Relaxed structures from a DFT study of the reaction OH* → O* + H* (ligand's decomposition on a metal; following H2O → OH* + H) on bare Pt(111)

They can include metastable forms and reference structures, such as a clean host or a free molecule. Learned potentials proposed many of the starting structures, and made any amorphous part.

A slab (HOPt64), relaxed in r2SCAN+rVV10 with the first 32 atoms held:
66
Lattice="11.1024 0 0 -5.5512 9.615 0 0 0 22.5" pbc="T T F"
Pt 0 1.603 6
Pt 2.776 1.603 6
Pt 5.551 1.603 6
Pt 8.327 1.603 6
Pt -1.388 4.006 6
Pt 1.388 4.006 6
Pt 4.163 4.006 6
Pt 6.939 4.006 6
Pt -2.776 6.41 6
Pt 0 6.41 6
Pt 2.776 6.41 6
Pt 5.551 6.41 6
Pt -4.163 8.814 6
Pt -1.388 8.814 6
Pt 1.388 8.814 6
Pt 4.163 8.814 6
Pt 1.388 0.801 8.266
Pt 4.163 0.801 8.266
Pt 6.939 0.801 8.266
Pt 9.715 0.801 8.266
Pt 0 3.205 8.266
Pt 2.776 3.205 8.266
Pt 5.551 3.205 8.266
Pt 8.327 3.205 8.266
Pt -1.388 5.609 8.266
Pt 1.388 5.609 8.266
Pt 4.163 5.609 8.266
Pt 6.939 5.609 8.266
Pt -2.776 8.012 8.266
Pt 0 8.012 8.266
Pt 2.776 8.012 8.266
Pt 5.551 8.012 8.266
Pt 1.358 2.386 10.509
Pt 4.137 2.377 10.499
Pt 9.686 2.386 10.51
Pt -0.026 4.798 10.506
Pt 2.739 4.798 10.499
Pt 5.526 4.794 10.509
Pt 8.303 4.794 10.514
Pt -1.393 7.208 10.478
Pt 1.38 7.208 10.501
Pt 6.916 7.198 10.514
Pt -2.797 9.598 10.506
Pt -0.007 9.61 10.501
Pt 2.754 9.603 10.506
Pt 5.521 9.599 10.51
Pt 6.912 2.438 10.584
Pt 4.18 7.171 10.585
Pt 4.027 3.928 12.741
Pt -2.754 6.423 12.717
Pt 5.459 1.52 12.806
Pt 8.273 1.543 12.807
Pt -0.067 1.564 12.802
Pt 2.691 1.552 12.799
Pt 6.837 3.901 12.85
Pt -1.446 3.967 12.783
Pt 1.302 3.959 12.799
Pt -0.05 6.379 12.792
Pt 2.658 6.372 12.805
Pt -4.227 8.783 12.783
Pt -1.441 8.787 12.791
Pt 1.325 8.778 12.806
Pt 4.085 8.798 12.807
Pt 5.409 6.375 12.85
O 6.227 5.198 14.419
H 7.008 5.648 14.78

A slab (HOPt64), relaxed in r2SCAN+rVV10 with the first 32 atoms held:
66
Lattice="11.1024 0 0 -5.5512 9.615 0 0 0 22.5" pbc="T T F"
Pt 0 1.603 6
Pt 2.776 1.603 6
Pt 5.551 1.603 6
Pt 8.327 1.603 6
Pt -1.388 4.006 6
Pt 1.388 4.006 6
Pt 4.163 4.006 6
Pt 6.939 4.006 6
Pt -2.776 6.41 6
Pt 0 6.41 6
Pt 2.776 6.41 6
Pt 5.551 6.41 6
Pt -4.163 8.814 6
Pt -1.388 8.814 6
Pt 1.388 8.814 6
Pt 4.163 8.814 6
Pt 1.388 0.801 8.266
Pt 4.163 0.801 8.266
Pt 6.939 0.801 8.266
Pt 9.715 0.801 8.266
Pt 0 3.205 8.266
Pt 2.776 3.205 8.266
Pt 5.551 3.205 8.266
Pt 8.327 3.205 8.266
Pt -1.388 5.609 8.266
Pt 1.388 5.609 8.266
Pt 4.163 5.609 8.266
Pt 6.939 5.609 8.266
Pt -2.776 8.012 8.266
Pt 0 8.012 8.266
Pt 2.776 8.012 8.266
Pt 5.551 8.012 8.266
Pt 1.382 2.404 10.508
Pt 4.158 2.402 10.506
Pt 6.935 2.418 10.545
Pt 9.71 2.402 10.506
Pt -0.006 4.809 10.502
Pt 2.771 4.809 10.502
Pt 5.561 4.8 10.546
Pt 8.314 4.802 10.534
Pt -1.391 7.208 10.502
Pt 1.382 7.21 10.509
Pt 4.156 7.208 10.502
Pt 6.933 7.211 10.506
Pt -2.78 9.613 10.507
Pt -0.003 9.612 10.502
Pt 2.767 9.613 10.502
Pt 5.544 9.613 10.508
Pt -0.01 1.598 12.79
Pt 2.758 1.597 12.789
Pt 5.524 1.574 12.776
Pt 8.325 1.575 12.778
Pt -1.38 4.004 12.777
Pt 1.371 4.003 12.791
Pt 4.121 4.005 12.776
Pt -2.777 6.424 12.778
Pt -0.01 6.408 12.791
Pt 2.757 6.409 12.791
Pt 5.523 6.429 12.779
Pt -4.176 8.814 12.79
Pt -1.403 8.808 12.79
Pt 1.374 8.805 12.791
Pt 4.151 8.811 12.793
Pt 6.917 3.998 12.891
O 6.877 3.968 14.854
H 7.661 4.448 15.154

A slab (HOPt64), relaxed in r2SCAN+rVV10 with the first 32 atoms held:
66
Lattice="11.1024 0 0 -5.5512 9.615 0 0 0 22.5" pbc="T T F"
Pt 0 1.603 6
Pt 2.776 1.603 6
Pt 5.551 1.603 6
Pt 8.327 1.603 6
Pt -1.388 4.006 6
Pt 1.388 4.006 6
Pt 4.163 4.006 6
Pt 6.939 4.006 6
Pt -2.776 6.41 6
Pt 0 6.41 6
Pt 2.776 6.41 6
Pt 5.551 6.41 6
Pt -4.163 8.814 6
Pt -1.388 8.814 6
Pt 1.388 8.814 6
Pt 4.163 8.814 6
Pt 1.388 0.801 8.266
Pt 4.163 0.801 8.266
Pt 6.939 0.801 8.266
Pt 9.715 0.801 8.266
Pt 0 3.205 8.266
Pt 2.776 3.205 8.266
Pt 5.551 3.205 8.266
Pt 8.327 3.205 8.266
Pt -1.388 5.609 8.266
Pt 1.388 5.609 8.266
Pt 4.163 5.609 8.266
Pt 6.939 5.609 8.266
Pt -2.776 8.012 8.266
Pt 0 8.012 8.266
Pt 2.776 8.012 8.266
Pt 5.551 8.012 8.266
Pt -1.386 2.399 10.507
Pt 1.389 2.4 10.507
Pt 4.165 2.398 10.505
Pt 6.941 2.414 10.547
Pt 0 4.806 10.502
Pt 2.778 4.806 10.501
Pt 5.565 4.798 10.537
Pt 8.318 4.798 10.541
Pt -4.161 7.208 10.506
Pt -1.384 7.206 10.502
Pt 1.389 7.207 10.508
Pt 4.163 7.206 10.501
Pt -2.772 9.61 10.508
Pt 0.004 9.609 10.502
Pt 2.774 9.61 10.502
Pt 5.551 9.61 10.508
Pt 0.009 1.589 12.792
Pt 2.776 1.59 12.789
Pt 5.543 1.567 12.778
Pt 8.345 1.565 12.782
Pt -1.356 3.996 12.781
Pt 1.391 3.996 12.789
Pt 4.144 3.998 12.772
Pt -2.757 6.419 12.778
Pt 0.009 6.401 12.791
Pt 2.777 6.401 12.79
Pt 5.543 6.418 12.773
Pt -4.159 8.807 12.789
Pt -1.385 8.802 12.792
Pt 1.392 8.797 12.791
Pt 4.168 8.804 12.791
Pt 6.955 3.982 12.89
O 6.868 4.031 14.85
H 7.759 3.838 15.171

A slab (HOPt64), relaxed in r2SCAN+rVV10 with the first 32 atoms held:
66
Lattice="11.1024 0 0 -5.5512 9.615 0 0 0 22.5" pbc="T T F"
Pt 0 1.602 6
Pt 2.776 1.602 6
Pt 5.551 1.602 6
Pt 8.327 1.602 6
Pt -1.388 4.006 6
Pt 1.388 4.006 6
Pt 4.163 4.006 6
Pt 6.939 4.006 6
Pt -2.776 6.41 6
Pt 0 6.41 6
Pt 2.776 6.41 6
Pt 5.551 6.41 6
Pt -4.163 8.814 6
Pt -1.388 8.814 6
Pt 1.388 8.814 6
Pt 4.163 8.814 6
Pt 1.388 0.801 8.266
Pt 4.163 0.801 8.266
Pt 6.939 0.801 8.266
Pt 9.715 0.801 8.266
Pt 0 3.205 8.266
Pt 2.776 3.205 8.266
Pt 5.551 3.205 8.266
Pt 8.327 3.205 8.266
Pt -1.388 5.609 8.266
Pt 1.388 5.609 8.266
Pt 4.163 5.609 8.266
Pt 6.939 5.609 8.266
Pt -2.776 8.012 8.266
Pt 0 8.012 8.266
Pt 2.776 8.012 8.266
Pt 5.551 8.012 8.266
Pt 1.365 2.391 10.507
Pt 4.144 2.38 10.499
Pt 9.692 2.388 10.507
Pt -0.018 4.802 10.505
Pt 2.746 4.802 10.5
Pt 5.53 4.795 10.508
Pt 8.308 4.797 10.51
Pt -1.389 7.21 10.482
Pt 1.387 7.212 10.502
Pt 6.921 7.2 10.51
Pt -2.789 9.602 10.505
Pt 0 9.614 10.502
Pt 2.759 9.606 10.506
Pt 5.527 9.603 10.507
Pt 6.918 2.44 10.583
Pt 4.184 7.175 10.584
Pt 4.043 3.937 12.746
Pt -2.737 6.433 12.715
Pt 5.473 1.529 12.808
Pt -0.052 1.573 12.798
Pt 2.707 1.564 12.799
Pt 8.288 1.551 12.805
Pt 6.852 3.908 12.842
Pt -1.43 3.975 12.774
Pt 1.32 3.967 12.799
Pt -0.032 6.386 12.792
Pt 2.673 6.38 12.809
Pt 5.423 6.384 12.843
Pt -4.212 8.793 12.774
Pt -1.425 8.799 12.792
Pt 1.34 8.786 12.807
Pt 4.099 8.806 12.806
O 6.368 5.279 14.398
H 5.654 4.867 14.909

A slab (HOPt64), relaxed in r2SCAN+rVV10 with the first 32 atoms held:
66
Lattice="11.1024 0 0 -5.5512 9.615 0 0 0 22.5" pbc="T T F"
Pt 0 1.602 6
Pt 2.776 1.602 6
Pt 5.551 1.602 6
Pt 8.327 1.602 6
Pt -1.388 4.006 6
Pt 1.388 4.006 6
Pt 4.163 4.006 6
Pt 6.939 4.006 6
Pt -2.776 6.41 6
Pt 0 6.41 6
Pt 2.776 6.41 6
Pt 5.551 6.41 6
Pt -4.163 8.814 6
Pt -1.388 8.814 6
Pt 1.388 8.814 6
Pt 4.163 8.814 6
Pt 1.388 0.801 8.266
Pt 4.163 0.801 8.266
Pt 6.939 0.801 8.266
Pt 9.715 0.801 8.266
Pt 0 3.205 8.266
Pt 2.776 3.205 8.266
Pt 5.551 3.205 8.266
Pt 8.327 3.205 8.266
Pt -1.388 5.609 8.266
Pt 1.388 5.609 8.266
Pt 4.163 5.609 8.266
Pt 6.939 5.609 8.266
Pt -2.776 8.012 8.266
Pt 0 8.012 8.266
Pt 2.776 8.012 8.266
Pt 5.551 8.012 8.266
Pt 2.778 0.014 10.511
Pt 5.553 -0.001 10.496
Pt 8.323 0 10.499
Pt 11.099 0 10.501
Pt 1.39 2.407 10.526
Pt 4.163 2.405 10.52
Pt 6.938 2.437 10.541
Pt 9.711 2.404 10.501
Pt 0.01 4.807 10.51
Pt 2.775 4.81 10.52
Pt 5.543 4.805 10.529
Pt 8.322 4.812 10.519
Pt -1.416 7.198 10.541
Pt 1.386 7.217 10.496
Pt 4.19 7.197 10.541
Pt 6.938 7.208 10.52
Pt -0.021 1.596 12.793
Pt 2.77 1.566 12.842
Pt 5.56 1.558 12.793
Pt 8.336 1.573 12.798
Pt 6.941 3.897 12.844
Pt -1.365 3.988 12.771
Pt 1.348 4.03 12.84
Pt 4.166 4.014 12.81
Pt 0.029 6.424 12.795
Pt 2.737 6.448 12.793
Pt -2.68 6.47 12.839
Pt 5.453 6.473 12.845
Pt -1.368 8.84 12.796
Pt 1.384 8.817 12.808
Pt 4.139 8.843 12.798
Pt -4.172 8.851 12.772
H 2.777 3.195 13.699
O 6.943 5.615 13.921

A slab (HOPt64), relaxed in r2SCAN+rVV10 with the first 32 atoms held:
66
Lattice="11.1024 0 0 -5.5512 9.615 0 0 0 22.5" pbc="T T F"
Pt 0 1.602 6
Pt 2.776 1.602 6
Pt 5.551 1.602 6
Pt 8.327 1.602 6
Pt -1.388 4.006 6
Pt 1.388 4.006 6
Pt 4.163 4.006 6
Pt 6.939 4.006 6
Pt -2.776 6.41 6
Pt 0 6.41 6
Pt 2.776 6.41 6
Pt 5.551 6.41 6
Pt -4.163 8.814 6
Pt -1.388 8.814 6
Pt 1.388 8.814 6
Pt 4.163 8.814 6
Pt 1.388 0.801 8.266
Pt 4.163 0.801 8.266
Pt 6.939 0.801 8.266
Pt 9.715 0.801 8.266
Pt 0 3.205 8.266
Pt 2.776 3.205 8.266
Pt 5.551 3.205 8.266
Pt 8.327 3.205 8.266
Pt -1.388 5.609 8.266
Pt 1.388 5.609 8.266
Pt 4.163 5.609 8.266
Pt 6.939 5.609 8.266
Pt -2.776 8.012 8.266
Pt 0 8.012 8.266
Pt 2.776 8.012 8.266
Pt 5.551 8.012 8.266
Pt 2.782 0.004 10.501
Pt 5.554 0.004 10.496
Pt 1.389 2.405 10.509
Pt 4.167 2.419 10.527
Pt 6.94 2.436 10.546
Pt 9.712 2.403 10.501
Pt 0.007 4.811 10.501
Pt 2.791 4.803 10.527
Pt 5.544 4.804 10.542
Pt 8.32 4.811 10.52
Pt -1.412 7.197 10.543
Pt 1.393 7.211 10.497
Pt 4.192 7.196 10.547
Pt 6.938 7.204 10.521
Pt 2.773 9.613 10.497
Pt 5.549 9.613 10.502
Pt 0.004 1.606 12.792
Pt 2.772 1.597 12.792
Pt 5.542 1.564 12.794
Pt 8.341 1.572 12.794
Pt 6.946 3.9 12.844
Pt -1.356 3.985 12.768
Pt 1.381 4.007 12.792
Pt 0.034 6.418 12.795
Pt 2.737 6.422 12.794
Pt -2.671 6.47 12.843
Pt 5.463 6.47 12.844
Pt -1.364 8.84 12.795
Pt 1.391 8.817 12.801
Pt 4.143 8.842 12.794
Pt -4.166 8.854 12.768
Pt 4.126 3.985 12.9
O 6.953 5.617 13.925
H 4.127 3.985 14.443
